DFT results

Crystal  Space group  Case  Functional  Remark  Magnetic moment per atom [μB/atom]
VSn2S4Se2  #12  isolated sheet, 2 layers  LDA  -  0.11
CrP  I41md  (100) surface, 7.5 Å film  PBEsol  doubtful  0.17
FeCo2Pt5Ni2  #123  -  BEEF-vdW  -  0.98
PdCoO2 delafossite  -  (11-20) slab, 8.4 Å film  BEEF-vdW  -  0.13